First-principles data

At the OFR2 level, Zn<sub>2</sub>HgAsI<sub>3</sub> (Pm, monoclinic) (biaxial ε<sub>∥</sub> = +2.4%, (010) plane) shows a calculated lowest direct band-gap energy E<sub>dir</sub> of 0.887 eV. At the DFT-PBEsol level, TiCu<sub>2</sub>Pt (P4mm, tetragonal) shows a c<sub>13</sub> of 164.2 GPa, a c<sub>33</sub> of 208.6 GPa, a c<sub>44</sub> of 107.4 GPa, a free-carrier plasma energy averaged over all directions of 4.612 eV, an ω<sub>p</sub> (basal plane) of 4.717 eV and a Drude ħω_p (c-axis component) of 4.396 eV.